{"formula": "regular As–As bond with 2 extra F near the interface of As-terminated In0.5Ga0.5As(001) capped by Al2O3", "case": "interface 2: In0.5Ga0.5As(001)/Al2O3, lower In0.5Ga0.5As face, As termination, 1.2 Å into In0.5Ga0.5As", "xc": "r²SCAN", "remark": "one site in one model; the passivant doesn't stay bonded at the defect; includes a wider rearrangement of the stack; the same calculation in HSE06 missed its lab check", "E(-1/-2) − EV, with EV of In0.5Ga0.5As [eV]": 0.15}
{"formula": "In-Ga-O in the amorphous phase (In:Ga at. ratio 1:5)", "case": "Ga atom (with a share of the trapped electrons; neighbours O at 1.92, 1.95 and 1.96 Å; H at 2.03 Å; nearest metal Ga at 2.38 Å; 1.36 Å from the defect) at an O vacancy holding one H (charge -1; as H on metal; the missing O was bonded to 3 Ga; nearest metals Ga at 1.4 Å, Ga at 1.9 Å, Ga at 2.0 Å, Ga at 3.2 Å and Ga at 3.5 Å)", "xc": "r²SCAN", "remark": "not checked against measurements; a learned potential made the glass; metals trap two of the electrons, and in HSE06 such forms are almost never as stable as charge +1; without the cell's charged background, about 0.2 eV higher per unit of positive charge; with the core hole its sign may differ", "Ga 1s binding energy shift in the initial-state approximation, relative to the Ga mean in the pristine film [eV]": 0.15, "initial-state Ga 1s core-level binding energy shift relative to the same atom in the defect-free structure [eV]": 0.02}
{"formula": "Mo2C", "sg": "Pbcn", "case": "vacancy-assisted Cr migration, Mo-site substitution plus Mo vacancy, a < c < b cell convention, element-rich limits at the elemental phases or spontaneous vacancy onset, ignoring other compounds", "xc": "RPBE on r²SCAN geometries", "remark": "the same calculation in r2SCAN missed its lab check; diffusion in real samples may be far faster", "activation energy of diffusion with equilibrium vacancies, Mo-rich [eV]": 4.92, "activation energy of diffusion with equilibrium vacancies, C-rich [eV]": 4.65}
{"formula": "Si4O5N2 on a Si(001) substrate", "case": "Si dangling bond (backed by three Si, a model of the Pb1 centre) near the interface, 1.0 Å into the Si from interface 2, total charge 0, reaction: Si-F → bare Si + F in a nearby bond", "xc": "HSE06", "remark": "one path at one site in one model; the bonds that change differ from those named; may include a change elsewhere in the stack; the end is hardly a minimum; the products have a lower arrangement; not checked against measurements", "reverse activation energy [eV]": 0.03, "energy of reaction (final minus initial state) [eV]": 2.40}
{"formula": "CH3CH2O on Rh(111) at an initial Cp coverage of 1.9 nm⁻²", "case": "surface cell area 1.57 nm²", "xc": "rev-vdW-DF2", "nearest surface Rh distance from adsorbate O [Å]": 2.15, "longest intra-adsorbate C-H bond length [Å]": 1.11, "internal C-C bond length of the adsorbate [Å]": 1.52, "C–O bond length in the adsorbate [Å]": 1.43}
{"formula": "WSi2", "sg": "I4/mmm", "case": "interstitial W", "xc": "RPBE", "remark": "not checked against measurements; its lowest form is W on Si's site plus Si interstitial; may not be converged with the cell's size", "effective defect formation energy in the stoichiometric compound at 300 °C [eV]": 9.00, "binding energy of the complex for W on Si's site and Si interstitial (> 0 is attractive) [eV]": 1.38}
{"formula": "4H-SiC", "sg": "P6_3mc", "case": "Ga atom occupying a Si lattice site adjacent to a Ga atom occupying a Si lattice site (Ga_Si–Ga_Si), 4H polytype, charge -1, spin 1/2, on the hexagonal site of Si and the hexagonal site of Si, about Cs symmetry, nucleus: Si with 4 C at 1.85 to 1.90 Å, 3.56 Å from the atom with the most spin, mean of 2 alike", "xc": "PBEsol on HSE06 geometries", "N↑ − N↓ in the atom's Voronoi cell [electrons]": 0.001}
{"formula": "α-Al2O3(1-102) (initially bare) at a coverage of 4.1 HBr/nm²", "case": "removal of one surface atom as H2O(g), 1.22 nm² surface cell", "xc": "rev-vdW-DF2//r²SCAN+rVV10", "remark": "not checked against measurements; an upper bound", "energy required for removal at the least strongly held site found, any ligands being taken from the surface [eV]": 3.05}
{"formula": "aqueous cleavage of the Si-O bond of SiF-O at a corner of the prism Si6O9, on the edge between its two triangles, whose other corners bear H (a cluster model of SiO2) by HF2⁻", "case": "associative attack at 1 molar etchant, with 3 more water molecules included explicitly", "xc": "ωB97M-V/C-PCM//B3LYP-D4", "remark": "this method missed its lab check", "Gibbs free energy of activation ΔG‡ at 25 °C for the greatest climb from the reactants or any previously reached minimum [kJ mol⁻¹]": 41.4, "log10(k_Eyring/s⁻¹) per bond at 25 °C with 1 mol/L etchant": 5.5}
{"formula": "added sulfur atom in amorphous Ti37Al27C36", "case": "in one cell, at the highest saddle of the easiest endless path, with nearby atoms Al 2.24, Al 2.25, Al 2.35, Ti 3.14, Ti 3.14, Ti 3.28 Å away, without zero-point energy", "xc": "PBEsol on rescaled r²SCAN geometries", "remark": "not checked against measurements; a site's energy may be too low, if the glass itself settled; a cell of the glass isn't fully settled; the settled glass's own saddles weren't calculated, which makes the barrier unsure; a most stable site has a host atom moved to another place, and a lower one may have been missed; for H in metallic glasses such barriers are mostly above the measured ones; a learned potential made the glass", "activation barrier for diffusion [eV]": 2.51}
{"formula": "amorphous In-Ga-Zn-O (In:Ga:Zn = 2:3:1)", "case": "O atom (bonded to 1 In, 1 Ga and 1 Zn at 1.82 to 2.09 Å), defect-free quenched configuration #5", "xc": "r²SCAN", "remark": "such values missed their lab check; a learned potential made the glass", "NQCC C_Q for ¹⁷O [MHz]": 5.36, "asymmetry parameter of the nuclear quadrupole interaction": 0.67}
{"formula": "pristine ruthenium (0001) substrate", "case": "C atom (bonded to 2 H, N and C) of intact adsorbed HNEtMe, θ = 0.99 nm⁻²", "xc": "PBEsol ΔSCF on r²SCAN+rVV10 geometries", "remark": "its lab check passed, but had no case like this", "C 1s binding energy (referenced to the Fermi level, calibrated to one measured line) [eV]": 285.65}
{"formula": "F/θ-CuAl2(101) (Al/Cu-terminated), atomic adlayer", "case": "surface cell area 1.41 nm²", "xc": "rev-vdW-DF2", "remark": "not checked against measurements; the surface itself rearranges; at best metastable in rev-vdW-DF2; may be far too high, as forms that rebuild the surface were set aside", "E_form per adsorbate (mean, 12.8 nm⁻², F2(g) reference) [eV]": -4.24}
{"formula": "bare Cu2O(111) surface", "case": "top Cu atom (originally bonded to 1 O) carrying 1 Cl and 1 TMEDA (the surface has 1 H on its O atoms; TMEDA = tetramethylethylenediamine), 1.24 nm² surface cell", "xc": "r²SCAN+rVV10", "remark": "another spin state is close in energy; its electronic state is in doubt", "Bader charge on Cu [e]": 0.51, "total ligand charge by Bader partitioning [e]": -0.40, "displacement of the Cu atom toward the vacuum [Å]": 1.97, "number of surface bonds retained by the Cu atom": 0}
{"formula": "reaction [Ge(OH)5]⁻ + C9H7NO ⇌ [Ge(C9H6NO)(OH)4]⁻ + H2O in aqueous solution", "case": "ligand, in any protonation state: 8-hydroxyquinolinate", "xc": "PBE0-D3(BJ)/SMD//B3LYP-D4 with no outer waters", "remark": "not checked against measurements, and ωB97M-V/SMD's mean absolute error on binding constants is 9.3 log units", "logarithmic equilibrium constant log K at 25 °C": 2.6}
{"formula": "Ga-doped MgZnO2 (Pmc2₁), 12.5% Ga_Mg, 2.6×10²¹ cm⁻³", "case": "periodically doped ordered alloy, neutral impurities, r2SCAN cell parameters from before doping, excluding SOC", "xc": "r²SCAN", "remark": "not checked against measurements", "impurity potential seen by electrons 1.88 eV from EC at a crystal momentum transfer of 0.96 Å⁻¹ (rms matrix element × V_cell) [eV Å³]": 55}
{"formula": "SiO2 on Si0.75Ge0.25(110) strained to Si", "case": "Si dangling bond (backed by three Si, a centre of the Pb family) near the interface, 0.9 Å into the Si0.75Ge0.25 from interface 1, total charge 0, reaction: Si• + H2S → Si-SH + H", "xc": "LC-ωPBE + transition-state theory with a kT/h prefactor", "remark": "one path at one site in one model; the bonds that change differ from those named; the released atom ends up bonded, not free; the products have a lower arrangement; not checked against measurements", "log10 of the ZPE-corrected reverse rate constant in s⁻¹ at 125 °C": 3.1, "log10 of the ZPE-corrected reverse rate constant in s⁻¹ at 400 °C": 7.4}
{"formula": "amorphous SiO2 with 4.1 OH/nm²", "case": "band of the bend of OH bonded to Si (mixed with the Si-O stretch of OH bonded to Si; the higher in wavenumber of 2 such; one mode per cell) at the reacting site before the step O-H* + O-HfBr3* → (O)2HfBr2* + HBr (earlier: HfBr4 binds at O-H and loses Br as HBr), cell area 1.5 nm²", "xc": "r²SCAN+rVV10", "remark": "not checked against measurements; one small patch, and a learned potential made the glass", "infrared band strength per cell for out-of-plane polarisation [km/mol]": 12}
{"formula": "diamond-cubic Ge", "sg": "Fd-3m", "case": "As on Ge's site next to a vacancy of Ge, at the measured lattice, charge -2, spin 1/2, about Cs symmetry, nucleus: Ge with 4 Ge at 2.45 to 2.46 Å, 4.31 Å from the atom with the most spin, mean of 2 alike", "xc": "PBEsol on HSE06 geometries", "remark": "probably depends on the cell's size; sensitive to the k-mesh", "N↑ − N↓ in the atom's Voronoi cell [electrons]": 0.015}
{"formula": "[RuBr2(H2O)4]⁺(aq)", "case": "oct., spin mult. 2", "xc": "ωB97M-V/SMD//B3LYP-D4 with 12 explicit outer waters", "total IAO charge on the outer water molecules [e]": 0.60}
{"formula": "interstitial fluorine in amorphous gallium zinc oxide (Ga:Zn = 5:1)", "case": "site where it relaxes to a fluoride ion in charge state -1, F coordinated to two Ga atoms at 1.96 and 2.03 Å, EF at the CBM, relative to ½F2", "xc": "r²SCAN", "remark": "a learned potential made the glass; not checked against measurements; one site in one model; includes a lasting rearrangement of the glass", "defect formation energy, q = -1 [eV]": -3.36}
{"formula": "amorphous In-Ga-Zn-O (In:Ga:Zn = 1:3:2)", "case": "H atom (neighbours Zn at 1.68 Å (which has 3 O), Zn at 1.72 Å (4 O); nearest O at 2.40 and 2.58 Å) at interstitial H (charge -1; as H on metal; nearest metals Zn at 1.7 Å, Zn at 1.7 Å, Ga at 2.6 Å, Ga at 3.0 Å and Zn at 3.6 Å)", "xc": "r²SCAN", "remark": "such values missed their lab check, which had only other elements; a learned potential made the glass; usually not the lowest form at this charge", "²H quadrupole coupling constant C_Q [MHz]": 0.059, "asymmetry parameter of the nuclear quadrupole interaction": 0.19}
{"formula": "solid Gd(C5H4SiMe3)3 (C5H4SiMe3 has SMILES C[Si](C)(C)c1cc[cH-]c1)", "case": "molecular crystal, space group Pbca, 8 formula units per primitive cell", "xc": "r²SCAN+rVV10//rev-vdW-DF2", "remark": "the same calculation in rev-vdW-DF2 missed its lab check on differences between like compounds", "sublimation energy excluding zero-point and thermal contributions [kJ mol⁻¹]": 154.5, "ΔH_sub(298 K) estimated as ΔE_static − 2RT [kJ mol⁻¹]": 149.5}
{"formula": "gadolinium-doped HfO2 in the polar Pca2_1 phase, Gd on 6.25% of cation sites with compensating V_O on 1.56% of O sites", "case": "Hf30Gd2O63 SQS supercell, one configuration, matched to the polar phase's (111) plane at -2% biaxial strain, own lowest-energy orientation", "xc": "r²SCAN+rVV10", "Bader charge of Gd (average) [e]": 2.19, "Bader charge of Hf (average) [e]": 2.72, "Bader charge of O (average) [e]": -1.36}